pristine (100) surface of TiN, reaction MoO2Cl2 → MoO2Cl2* (between the inhibitors) at a full inhibitor layer of p-toluidine (bound by toluidine → C7H8N* + ½ H2; 5.6 per nm²), less one molecule per cell,, 10 Pa gas pressure, 1.78 nm² cell by transition-state theory on optB88-vdW//r²SCAN+rVV10 (remark: not checked against measurements; from a constrained structure, not a true saddle; the top may be a constrained point on the way into the layer; with estimated vibrations) -> lg(r_net / s⁻¹) per site, competing pathways excluded, T = 250 °C -11.3, lg(r_net / s⁻¹) per site, competing pathways excluded, T = 400 °C -9.2, lg(r_net / s⁻¹) per site, competing pathways excluded, T = 550 °C -7.8
a-Al2O3 (7.2 OH/nm²), reaction O-[C6H12BO2]* + MoO2Cl2 → O-MoOCl2(O[C6H12BO2])* at a full inhibitor layer of pinacolborane (bound by HBpin + H* → BC6H12O2* + H2; 2.7 per nm²), less one molecule per cell,, supercell area of 1.11 nm² by optB88-vdW//r²SCAN+rVV10 (remark: not checked against measurements; one patch of a glass that a learned potential made; the slab has a lower form) -> transition-state level, with the zero of energy at the separated reactants 0.60 eV, activation barrier relative to the adsorbed state 2.00 eV, reaction energy with the products still adsorbed, referenced to the separated reactants -0.32 eV